At the GAM level, Pd substituting for Sn (Pd_Sn) in IrSn2 in Fm-3m, #225 (1 out of 16) shows a substitution energy E_sub of 0.66 eV.

At the HSE06 level, Y substituting for Ca (Y_Ca) in Ca2RuIr3Si4 in P-4m2, #115 (1 out of 8) shows a substitution energy E_sub of -1.18 eV.